DFT results

thermal ALD of Ru on Ru(0001) from RuCl4, then O2, doses: 10 Pa for 2 s then 100 Pa for 10 s, with 5 s purges
functional: a mean-field microkinetic model on RPBE//rev-vdW-DF2 (worse than guessing on published processes)
remark: this model missed its lab check; no growth of Ru, with solid RuO2 favoured; that may be false, as this functional puts deposition too far uphill
net Ru deposition per ALD cycle at 100 °C: 0.00 atoms/nm²
net Ru deposition per ALD cycle at 200 °C: 0.00 atoms/nm²
net Ru deposition per ALD cycle at 300 °C: 0.00 atoms/nm²